{"formula": "(001)-oriented polar orthorhombic ZrO2 (space group Pca2_1) between short-circuited titanium-terminated TiN(111) electrodes", "case": "8 cation planes thick, rock-salt TiN strained to fit the film, abrupt single-domain model, polarization counted from cubic fluorite, with 1/2 O removed for each outermost cation at its top interface, polarized toward the top interface", "xc": "RPBE on r²SCAN+rVV10 geometries", "remark": "not checked against measurements; a band edge is near the Fermi level in r2SCAN+rVV10, so carriers may spill into the film", "out-of-plane electric field E_film (negative if opposed to the polarization P) [MV/cm]": -3.1}
{"formula": "shorted FeCAP made of (001)-oriented Pca21 Hf0.5Zr0.5O2 and Mo(110) electrodes", "case": "8 cation planes thick, ordered alloy, bcc Mo strained to fit the film, abrupt single-domain model, polarization counted from cubic fluorite, with 1/2 O added and 1/2 H added for each outermost cation at its top interface, polarized away from the top interface", "xc": "TASK on r²SCAN+rVV10 geometries", "remark": "not checked against measurements", "out-of-plane electric field E_film (negative if opposed to the polarization P) [MV/cm]": -1.8}
{"formula": "(001)-oriented polar orthorhombic HfO2 (space group Pca2_1) between short-circuited hafnium-terminated HfN(111) electrodes", "case": "tFE = 8 cation layers, B1-HfN strained to the FE lattice, abrupt monodomain model, P vs. cubic fluorite", "xc": "LDA on r²SCAN+rVV10 geometries", "remark": "not checked against measurements; the electrode is strained by up to 5.8%", "out-of-plane electric field E_film (negative if opposed to the polarization P) [MV/cm]": 4.1}
{"formula": "short-circuited CoSi2(001)/HfO2(001)/CoSi2(001) capacitor with a ferroelectric Pca2_1 film and Si-terminated electrodes", "case": "monodomain ferroelectric 8 cation layers thick, CoSi2 (CaF2 structure) constrained to its in-plane lattice, abrupt interfaces, polarization with respect to Fm-3m fluorite", "xc": "PBEsol on r²SCAN+rVV10 geometries", "remark": "not checked against measurements; the electrode is strained by up to 5.6%", "out-of-plane electric field E_film (negative if opposed to the polarization P) [MV/cm]": 0.0}
{"formula": "a shorted capacitor of polar (Pca21) Hf0.5Zr0.5O2 (001) between Pt(110) electrodes", "case": "8 cation planes thick, ordered alloy, fcc Pt strained to fit the film, abrupt single-domain model, polarization counted from cubic fluorite", "xc": "RPBE on r²SCAN+rVV10 geometries", "remark": "not checked against measurements; the electrode is strained by up to 5.7%; an electrode reconstructed", "out-of-plane electric field E_film (negative if opposed to the polarization P) [MV/cm]": 4.6}
{"formula": "wurtzite Zn0.67Mg0.33O(0001) film sandwiched between Si-terminated NiSi2(111) electrodes under short-circuit conditions", "case": "8 cation planes, ordered alloy, rarer cation in zigzag chains, NiSi2 (fluorite structure) strained to fit, abrupt single-domain slab", "xc": "LDA on r²SCAN+rVV10 geometries", "remark": "not checked against measurements; carriers spilled into the film in r2SCAN+rVV10, so barriers and fields reflect a pinned band edge, not the interface", "out-of-plane electric field E_film (negative if opposed to the polarization P) [MV/cm]": -0.1}
{"formula": "(001)-oriented polar orthorhombic Hf0.5Zr0.5O2 (space group Pca2_1) between short-circuited titanium-terminated TiN(111) electrodes", "case": "8 cation planes thick, ordered alloy, rock-salt TiN strained to the film, abrupt single-domain model, polarization relative to cubic fluorite, 1/2 O removed per outermost cation at the top interface, polarized away from the top interface", "xc": "LDA on r²SCAN+rVV10 geometries", "remark": "not checked against measurements; the film became distorted at an interface", "out-of-plane electric field E_film (negative if opposed to the polarization P) [MV/cm]": -3.3}
{"formula": "wurtzite Al0.67Sc0.33N(0001) capacitor with Ru(0001) electrodes under short-circuit boundary conditions", "case": "8 cation planes thick, ordered alloy with zigzag chains of the rarer cation, hcp Ru strained to fit the film, abrupt single-domain model, with 1/3 N removed for each outermost cation at its top interface, polarized away from the top interface", "xc": "TASK on r²SCAN+rVV10 geometries", "remark": "not checked against measurements", "out-of-plane electric field E_film (negative if opposed to the polarization P) [MV/cm]": 2.8}